When a freestanding (001)-oriented monoclinic HfO₂ (P21/c) thin film with a thickness of 6 cation layers (double-sided NH₃ adsorption, 1 per side per 26 Å² cell) is calculated with HSE06 on r2SCAN+rVV10 geometries (remark: not checked against measurements; sensitive to the arrangement of H; the k-mesh can miss a band edge), the electron affinity (E_vac − bulk E_C), higher-E_vac face is 1.57 eV and the E_vac − E_CBM(bulk) at the face with the lower vacuum level is 1.37 eV.

We ran HSE06 on r2SCAN+rVV10 geometries on a vacuum-separated ZrO₂ (110) slab containing 8 cation planes and constructed from the tetragonal structure (space group P42/nmc) (each surface loses 2 O per 26 Å² cell and gains 2 F per O lost, hkl referred to a 3.6 × 3.6 × 5.2 Å cell) (remark: not checked against measurements; it may have no barrier to the lower form; only metastable; the k-mesh can miss a band edge) and found that its depth of the bulk conduction band minimum below the mean vacuum level of the two faces is 3.27 eV.

When an unsupported (001) nanosheet comprising 6 cationic layers of orthorhombic Pca21-Hf₀.₅Zr₀.₅O₂ (polar axis c, Hf and Zr in alternate planes, at +1.5% biaxial strain, with 1 × (OH⁻ added on the positive face and H⁺ added on the negative face) per 27 Å² cell) is calculated with HSE06 on r2SCAN+rVV10 geometries (remark: not checked against measurements; sensitive to the arrangement of H; the k-mesh can miss a band edge), the electron affinity from the bulk CBM at the positive polar surface is 1.92 eV and the bulk-referenced electron affinity (negative polarization face) is 1.51 eV.